Calculated properties

Compound	Symmetry	Case	Functional	Remark	Strain along the plane normal under 1.4% shear [%]	Strain along the plane normal under 3.5% shear [%]	Strain along the plane normal under 7% shear [%]	Strain along the plane normal under 10.5% shear [%]	Strain along the plane normal under 14% shear [%]	Strain along the plane normal under 17.5% shear [%]
RuAl	Pm-3m	(110)[001] shear with a fixed superimposed hydrostatic pressure of 4 GPa, other stresses relaxed to their hydrostatic values, stress and strain in excess of the hydrostatic preload	r2SCAN	run without spin, though a magnetic state lies lower at the highest stress	0.0	0.2	0.7	1.5	2.4	3.6